First-principles data

The (0001) surface of Li2ZnSi (space group P63/mmc) (12.2 Å film) was studied in PET-MAD-S 1.6 (machine-learned potential), where its surface energy per unit area equals 0.4 J/m^2.
The (010) surface of AgH3NBr (space group P21/m) (14.8 Å film) was studied in GGA-PBEsol, where its electron affinity equals 2.8 eV.